| crystal | symmetry | system | method | remark | result | measured |
|---|---|---|---|---|---|---|
| VMnFeGa | #93 | - | DFT-r2SCAN | doubtful: the cell isn't fully relaxed | cell volume per atom 13 Å3/atom | - |
| Ga3BN2As2 | #6 | - | DFT-PBEsol | - | formation energy per atom -0.2 eV per atom | - |
| Ta5WMn4 | #123 | - | DFT-r2SCAN | - | formation energy per atom -0.1 eV per atom | - |
| AgInCdSiSe4 | #82 | - | DFT-PBEsol | - | formation energy per atom -0.2 eV per atom | - |
| Ca2AgBiTe4 | #10 | - | DFT (LDA) | - | theoretical smallest valence-to-conduction band gap at the same k-point 0.397 eV | - |
| Zn3P2O8 | #2 | - | DFT-HSE06 | - | formation energy per atom -2.0 eV per atom | Zn3P2O8 (phase not stated): formation enthalpy = -2892 kJ/mol (298 K) |
| Ta2O5 | #59 | +1% [100] uniaxial strain | DFT-PBEsol | - | theoretical VBM–CBM gap 2.1 eV | unstrained Ta2O5 (phase not stated): band gap = 3.9 eV |
| C16H11N3 | #2 | - | HSE06+D3 | - | a-axis lattice constant 8.471 angstrom; b-axis length 8.759 angstrom; lattice constant c 8.919 angstrom; D_calc 1.386 g cm⁻³; average nearest-neighbour interatomic distance 1.159 angstrom; shortest H–neighbor distance in the first coordination shell 1.078 angstrom | - |
| ScInGaTiO6 | R3 | on the lattice of ScInGaCrO6 | DFT-HSE06 | - | largest local spin magnetic moment μ_spin 0.757 μ_B | - |
| AgAuS | C2/c | - | r2SCAN+D3(BJ) | - | hole effective mass (harmonic mean over directions) 0.319 m_0 | - |
| 1T-VSe2 | #164 | at a pressure of 0.5 GPa | r2SCAN+D3(BJ)+SOC | - | theoretical VBM–CBM gap 0.0 eV | - |
| NbNi2Al | #123 | - | OFR2 | - | formation energy per atom -0.4 eV per atom | - |